Computed values

hybrid DFT (HSE06) run on RbAuSeS₂ (C2/c) finished: formation enthalpy = -0.51 eV/atom
DFT (r2SCAN) run on Zr8Sn (I4/mmm) finished: formation enthalpy = -0.17 eV/atom
DFT (r2SCAN) run on CoPt (P4/nmm) finished: formation enthalpy = -0.09 eV/atom [lab value: CoPt (P4/mmm): formation enthalpy = -26.8 kJ/mol, or -0.139 eV/atom (ordered)]
PBEsol+D3(BJ) run on K₂SCl₆ (Fm3̄m) finished: formation enthalpy = -1.41 eV/atom
DFT (PBEsol) run on AuCu₂Zn (I4̄m2) finished: formation enthalpy = -0.13 eV/atom
PET-OMat-S (machine-learned potential) run on Fe₆Co₂PdPtNi₂ (Cm) finished: formation enthalpy = -0.04 eV/atom
rSCAN run on Ba₄Mg₄PbGe₃ (I4mm) (remark: doubtful: it includes the strain energy of another functional's geometry) finished: formation enthalpy = -0.62 eV/atom
DFT (r2SCAN) run on Cs₂SrSn₂S₄ (C2/m) finished: formation enthalpy = -1.30 eV/atom
mBEEF run on Sr₂TeH₂ (I4/mmm) (remark: doubtful: it includes the strain energy of another functional's geometry) finished: formation enthalpy = -1.15 eV/atom
PET-OMat-S (machine-learned potential) run on CsRbNa₄Ag₆P₄ (P2/m) finished: formation enthalpy = -0.30 eV/atom
SevenNet-0 (machine-learned potential) run on Li₃Hg₂In₃S₈ (P4̄) finished: formation enthalpy = -0.74 eV/atom
DFT (LDA) run on Ga₅Sb₃Se₃ (Pmm2) (remark: doubtful: it includes the strain energy of another functional's geometry) finished: formation enthalpy = -0.27 eV/atom
PET-MAD-S 1.6 (machine-learned potential) run on Cu₂Al (P3̄m1) finished: formation enthalpy = -0.21 eV/atom [lab value: Cu2Al (γ): formation enthalpy = -68.9 kJ/mol]
DFT (r2SCAN) run on IrAsTe (Pca2₁) (remark: doubtful: two programs disagree under PBEsol) finished: formation enthalpy = -0.52 eV/atom
r2SCAN+rVV10 run on WCoPt₂ (I4/mmm) (remark: doubtful: it includes the strain energy of another functional's geometry) finished: formation enthalpy = -0.15 eV/atom
optPBE-vdW run on Sr₂CaYMg₈Pt₄ (Cm) (remark: doubtful: it includes the strain energy of another functional's geometry) finished: formation enthalpy = -0.68 eV/atom
AM05 run on TiTa₅Pt₂ (P4̄m2) finished: formation enthalpy = -0.49 eV/atom
SevenNet-l3i5 (machine-learned potential) run on Y₅SbBi₄ (Immm) finished: formation enthalpy = -0.95 eV/atom
MACE-MPA-0+D3(BJ) (machine-learned potential) run on InAlTeS₂ (Cm) finished: formation enthalpy = -0.66 eV/atom
hybrid DFT (HSE06) run on Tl₂HgSnTe₄ (I4̄2m) finished: formation enthalpy = -0.31 eV/atom
MACE-MPA-0 (machine-learned potential) run on Sc3NiCu2 (Cmmm) finished: formation enthalpy = -0.35 eV/atom
OFR2 run on AuAg₂In (I4/mmm) (remark: doubtful: it includes the strain energy of another functional's geometry) finished: formation enthalpy = -0.12 eV/atom
TM run on CsKLaBiSe₄ (P2/m) finished: formation enthalpy = -1.33 eV/atom
DFT (PBEsol) run on In₂AlGaS₄ (C2) finished: formation enthalpy = -0.67 eV/atom